{"formula": "bare Co(0001)", "case": "surface Co atom (bonded to 9 Co, and to Ga of the adsorbate; level with the adsorbate-free surface's top heavy atom; one of 3 alike) beside reacted GaEt3 (split into C4H10Ga (on Co) and C2H5 (on Co)), coverage 1.19 per nm²", "xc": "r2SCAN ΔSCF on r2SCAN+rVV10 geometries", "remark": "its lab check passed, but had no case like this; its calibration, in a metal, may not carry over; other products may be lower; about the mean of a spin-split line", "Co 2p3/2 binding energy (referenced to the Fermi level, calibrated to one measured line) [eV]": 778.32}
{"formula": "bare CoSi2(111), ending in a Si-Co-Si trilayer", "case": "surface Co atom (bonded to 7 Si, and to N of the adsorbate; 0.6 Å below the adsorbate-free surface's top heavy atom) beside intact adsorbed N2O, coverage 0.91 per nm²", "xc": "r2SCAN ΔSCF on r2SCAN+rVV10 geometries", "remark": "its lab check passed, but had no case like this; its calibration, in a metal, may not carry over; at best metastable, as a reacted form is lower", "Co 2p3/2 binding energy (referenced to the Fermi level, calibrated to one measured line) [eV]": 778.61}